According to DFT-HSE06, BiNi6V (P4/mmm, No. 123) has a density of states N(E) averaged over approximately EF ± 0.2 eV of 0.524 states/eV per atom.

According to DFT-r2SCAN, AlInN2 (P3m1, No. 156) (-1.6% strain applied along the [1-100] axis) has an a-axis lattice constant of 3.274 Å, a c lattice constant of 5.472 Å, a ρ of 5.492 g/cc, an average nearest-neighbour interatomic distance of 1.944 Å, a shortest bond length from Al to its first coordination sphere of 1.857 Å and a longest Al–X distance (X = first-shell neighbor) of 1.985 Å.

At the PET-MAD-S 1.6 (machine-learned potential) level, B3PAsSb (P3m1, No. 156) (remark: without LO-TO splitting) shows a top zone-centre optical mode of 790 cm-1.

At the DFT-PBEsol level, Cd2ZnC3N6 (C2/m, No. 12) shows a volume per atom of 12.1 Å^3/atom.

According to evGW0@r2SCAN, SnIn2MgN4 (I-42m, No. 121) (lattice fixed to that of MgGa2SnN4) has a calculated smallest direct gap of 1.892 eV.

At the DFT-r2SCAN level, Lu4Ba3O9 (R3, No. 146) (+2.4% (10-10) biaxial strain) (remark: without LO-TO splitting) shows a top zone-centre optical mode of 655 cm-1.

At the rev-vdW-DF2 level, AgCuBr2Cl2 (C2, No. 5) (remark: not the ground state) shows a magnetic moment of 0.00 Bohr magnetons per atom.

According to DFT-r2SCAN, InLuB2O6 (R-3, No. 148) (lattice fixed to that of LuGaB2O6) has an average nearest-neighbour interatomic distance of 1.511 Å and a mean distance between the indium site and the 6 closest atoms of 2.097 Å.

At the DFT-PBEsol level, Ag2GeS3 (Cc, No. 9) (+1% (010) biaxial strain, out-of-plane dimension fixed) shows a total energy per atom referenced to zero strain of 1.713 meV atom⁻¹ and a mean in-plane stress σ∥ (positive = tensile) of 1.253 GPa.

At the DFT-PBEsol level, GaCu3Hf2 (R-3m, No. 166) (remark: without LO-TO splitting) shows a top zone-centre optical mode of 295 cm-1.

According to DFT-PBEsol, CdSiN2 (I-42d) (-1.5% biaxial strain in the (001) plane) has a calculated bandgap of 1.80 eV.

According to DFT-HSE06, Ti3W (Pm-3n) has a volume per atom of 16.5 Å^3/atom.

At the DFT-r2SCAN level, GaAgTe2O8 (C2/m, No. 12) (lattice fixed to that of AgInTe2O8) shows an average nearest-neighbour interatomic distance of 1.875 Å and a mean distance between the gallium site and the 6 closest atoms of 2.007 Å.

According to DFT-PBEsol, magnetite (Fe3O4) (Fd-3m) has a density of states N(E) averaged over approximately EF ± 0.4 eV of 0.861 states/eV per atom and a spin polarisation of the electronic states near the Fermi level of -94.01 %.

According to LAK, IrRuTi4Si4 (C2/m, No. 12) has a calculated bandgap of 0.00 eV.

According to DFT-HSE06, MoSe2 (molybdenum(IV) selenide) (Pa-3, No. 205) has a density of states N(E) averaged over approximately EF ± 0.4 eV of 0.055 states/eV per atom, a spin polarisation of the electronic states near the Fermi level of -50.08 % and a maximum local spin moment of 2.142 μB.

At the Stillinger-Weber (force field) level, Cd4SSeTe2 (P3m1) shows a lowest zone-centre optic mode frequency (negative when imaginary) of 41.74 cm-1.

At the SG4 level, Al3CuNiCo (Amm2, No. 38) shows a density of states N(E) averaged over approximately EF ± 0.2 eV of 0.487 states/eV per atom.

According to DFT-PBEsol, Sn2SeS3 (R-3m, No. 166) (-1.2% (0001) biaxial strain) (remark: doubtful) has a one-third of the trace of the high-frequency dielectric tensor of 8.111 and a n∞ (orientational average) of 2.848.

At the DFT-r2SCAN level, Zn2SO (Pmc21, No. 26) shows a ρ of 4.856 g/cc, an average nearest-neighbour interatomic distance of 2.070 Å, a mean O–neighbor distance (4 nearest neighbors) of 2.007 Å and a mean S–neighbor distance (4 nearest neighbors) of 2.312 Å.

According to AM05, PbFe3Si2 (P-6m2, No. 187) has a density of states N(E) averaged over approximately EF ± 0.2 eV of 0.972 states/eV per atom, a spin polarisation of the electronic states near the Fermi level of -25.79 % and a maximum local spin moment of 1.668 μB.

According to AM05, Al2GaB2N5 (Cm, No. 8) has a calculated bandgap of 2.98 eV.

At the DFT (LDA) level, Ag3Sc2Mg2 (R-3m, No. 166) (remark: doubtful: it includes the strain energy of another functional's geometry) shows a formation energy from the elements of -0.21 eV per atom.

At the DFT-HSE06 level, HfTaNbC2 (C2) shows a calculated bandgap of 0.00 eV.